1. SiO$_{2}$ on the {0001} faces of 4H-SiC (structural model 4), C atom (bonded to 2 H at 1.09 to 1.10 Å and 2 C at 1.61 Å; bonded to the added H; 0.5 Å into the 4H-SiC from the interface at the Si face (0001) of 4H-SiC) at a regular C-C bond with added 2 H (charge 0; 0.6 Å into the 4H-SiC from the interface at the Si face (0001) of 4H-SiC) in a stack: hybrid DFT (HSE06) (remark: one small model of the interface; the named bond stays whole, and another breaks) ground-state intrinsic atomic orbital (IAO) charge on the carbon atom -0.29 e